First-principles data

DFT-HSE06 gives a C atom (bonded to 4 Si at 1.77 to 1.87 Å; 2.8 Å from the defect's centre; 1.6 Å into the 4H-SiC from the interface at the Si face (0001) of 4H-SiC) at interstitial H (charge +1; 1.1 Å into the amorphous SiO2 from the interface at the Si face (0001) of 4H-SiC) in a stack of SiO2 on 4H-SiC(0001) and (000-1) (remark: one small model of the interface) a ground-state IAO charge of C of -1.09 e.